ScYO$_{3}$ (space group C2/m), neutral Y-on-Sc antisite defect, 30-atom cell by PBEsol -> mean radial displacement of the defect's first coordination shell (positive outward) 0.085 Å, largest displacement of a host atom 0.171 Å
MgZn$_{3}$S$_{2}$Se$_{2}$ (space group P3m1), neutral Zn-on-Mg antisite defect, 32-atom cell by r²SCAN -> mean radial displacement of the defect's first coordination shell (positive outward) -0.072 Å, largest displacement of a host atom 0.078 Å
ordered Mg$_{0.6}$Zn$_{0.4}$O (space group R-3m), neutral Mg-on-Zn antisite defect, 40-atom cell by PBE -> mean radial displacement of the defect's first coordination shell (positive outward) -0.028 Å, largest displacement of a host atom 0.028 Å
MoSi2C3 (space group P3m1), neutral C-on-Si antisite (site 1 of 4), 48-atom cell by PBEsol -> mean radial displacement of the defect's first coordination shell (positive outward) -0.202 Å, largest displacement of a host atom 0.232 Å
ordered Mg$_{0.5}$Zn$_{0.5}$O (space group Ima2), neutral missing O atom (next to 2 Mg and 2 Zn), 32-atom cell by PBEsol -> mean radial displacement of the defect's first coordination shell (positive outward) -0.091 Å, largest displacement of a host atom 0.271 Å
C15 NbCr$_{2}$, neutral Nb-on-Cr antisite defect, 24-atom cell by PBE -> mean radial displacement of the defect's first coordination shell (positive outward) 0.081 Å, largest displacement of a host atom 0.081 Å
Fe$_{3}$Sn (space group Fm-3m), neutral missing Fe atom (next to 4 Fe and 4 Sn), 32-atom cell by PBEsol -> mean radial displacement of the defect's first coordination shell (positive outward) -0.083 Å, largest displacement of a host atom 0.210 Å
1T-palladium ditelluride, neutral Te-on-Pd antisite defect, 27-atom cell by PBEsol -> mean radial displacement of the defect's first coordination shell (positive outward) 0.230 Å, largest displacement of a host atom 0.230 Å
GaSc3N4 (space group Pmmm), neutral N vacancy (site 2 of 3), 32-atom cell by PBEsol -> mean radial displacement of the defect's first coordination shell (positive outward) 0.062 Å, largest displacement of a host atom 0.093 Å
Nb2WMoSe8 (space group Pmm2), neutral Nb vacancy (site 2 of 2), 24-atom cell by r2SCAN+D3(BJ) -> mean radial displacement of the defect's first coordination shell (positive outward) 0.022 Å
cobalt triphosphide skutterudite, neutral missing Co atom, 32-atom cell by PBEsol -> mean radial displacement of the defect's first coordination shell (positive outward) -0.032 Å, largest displacement of a host atom 0.068 Å
Ga$_{2}$AlN$_{3}$ (space group P3m1), neutral missing Ga atom (site 3 of 4), 36-atom cell by PBE -> mean radial displacement of the defect's first coordination shell (positive outward) 0.231 Å, largest displacement of a host atom 0.232 Å
WMo$_{3}$S$_{4}$Se$_{4}$ (space group Pm), neutral Se-on-S antisite defect (site 2 of 4), 24-atom cell by PBE+D3(BJ) -> mean radial displacement of the defect's first coordination shell (positive outward) 0.022 Å, largest displacement of a host atom 0.029 Å
Ga$_{2}$AlP$_{3}$ (space group I-4m2), neutral missing Al atom, 30-atom cell by PBEsol -> mean radial displacement of the defect's first coordination shell (positive outward) -0.202 Å, largest displacement of a host atom 0.206 Å
InAl2P3 (space group P3m1), neutral P vacancy (next to 1 Al and 3 In), under -2.4% of biaxial strain in the (0001) plane ({111} on the underlying cubic axes), 24-atom cell by PBEsol -> mean radial displacement of the defect's first coordination shell (positive outward) -0.201 Å, largest displacement of a host atom 0.374 Å
Al6P4AsSb (space group Cm), neutral P-on-Al antisite (site 2 of 6), 36-atom cell by PBEsol -> mean radial displacement of the defect's first coordination shell (positive outward) 0.032 Å, largest displacement of a host atom 0.203 Å